Compound; System; Functional; Remark; Energy relative to the bulk monoclinic (P21/c) phase and free H2O at 0 K [meV per cation]; Energy of the crystal that it was cut from relative to the bulk monoclinic (P21/c) phase [meV per cation]
antipolar o-ZrO2 (001) film (Pbca, freestanding, 6 cation layers thick); indexing cell 10.1 Å × 5.3 Å × 5.1 Å, H2O uptake of 5 per 53 Å² per side; LDA on r2SCAN+rVV10 geometries; not checked against measurements; -216.0; 26.4